Calculations on CaLa2C(0001) (P-3m1, trigonal) (terminated by Ca over La) with r2SCAN yield a work function of 3.4 eV.
Calculations on CrSn3Se6(01-12) (R3, rhombohedral) (terminated by a half layer of Se over Se and Sn) with r²SCAN+rVV10 yield a work function of 4.8 eV.
Calculations on LaCuSi(10-12) (P63/mmc, hexagonal) (terminated by CuSi over 2 La) with r2SCAN yield a work function of 3.4 eV.
With r2SCAN, we obtain for MnFe2B4(112) (Immm, orthorhombic) (terminated by B over FeB) a work function of 5.0 eV.
With r2SCAN, we obtain for LuCuSi(0001) (P63/mmc, hexagonal) (terminated by Lu over CuSi) a work function of 3.4 eV.
With r2SCAN, we obtain for Zr4O(0001) (R-3, rhombohedral) (terminated by a half layer of O over 3 Zr and 3 Zr) a work function of 4.0 eV.
Calculations on GdIn3(111) (Pm-3m, cubic) (terminated by GdIn3 over GdIn3) with r2SCAN yield a work function of 4.0 eV.
With r2SCAN, we obtain for Sb3O7F(010) (Cmmm, orthorhombic) (terminated by Sb over O) a work function of 6.8 eV.
Calculations on YSc4O(021) (Cmcm, orthorhombic) (terminated by Y over Sc) with r2SCAN yield a work function of 3.0 eV.
Calculations on B1 praseodymium arsenide(111) (terminated by a half layer of Pr over As) with r²SCAN+rVV10 yield a work function of 1.8 eV.
Calculations on AgSn2Sb3(11-1) (Cc, monoclinic) (terminated by a half layer of AgSn over Sb and Sb) with r²SCAN+rVV10 yield a work function of 4.5 eV.
Calculations on D1a MoNi4(110) (terminated by Ni over Ni and Mo) with r2SCAN yield a work function of 4.5 eV.
With r²SCAN+rVV10, we obtain for the (105) surface of Y2CoC (Immm) (ending in half a plane of Y over half a plane of CoC, half a plane of Y and Y) a work function of 3.3 eV.
With r2SCAN, we obtain for MnCo2(001) (Cmcm, orthorhombic) (terminated by MnCo2 over MnCo2) a work function of 4.5 eV.
With r2SCAN, we obtain for La2Rh2In(100) (P4/mbm, tetragonal) (terminated by a half layer of In over Rh) a work function of 3.4 eV.
With r2SCAN, we obtain for Ba5Ga5Sn(10-11) (P-6m2, hexagonal) (terminated by BaGa over 2 Ba) a work function of 2.2 eV.